PET-OMat-S (machine-learned potential) predicts that rhombohedral AlGaAsSb in R3m, #160 has an elastic constant C44 of 28.89 GPa.